Calculated properties

Task: estimate the DFT (r2SCAN) result for LaNi3Be2 in P6/mmm.
Answer: mean atomic volume 12.9 Å^3/atom

Task: estimate the DFT-PBE result for AgFe2VO6 in I212121.
Answer: mean atomic volume 16.7 Å^3/atom

Task: estimate the r²SCAN+rVV10 result for CsRbBa$_2$Sb$_2$ in Pmn2$_1$.
Answer: mean atomic volume 46.0 Å^3/atom

Task: estimate the rev-vdW-DF2 result for TiSCl in P-3m1.
Answer: mean atomic volume 19.8 Å^3/atom

Q: What does DFT (r2SCAN) give for RbPbLuF$_6$ in P-6?
A: The mean atomic volume is 14.5 Å^3/atom.

Task: estimate the r²SCAN+rVV10 result for K$_2$TlInTe$_4$ in I-42m.
Answer: mean atomic volume 34.1 Å^3/atom

Task: estimate the DFT-PBE result for MnSiB in Cmcm (no spin).
Answer: mean atomic volume 9.4 Å^3/atom

Q: What does DFT (r2SCAN) give for BaSrPI in P2$_1$/m?
A: The mean atomic volume is 37.7 Å^3/atom.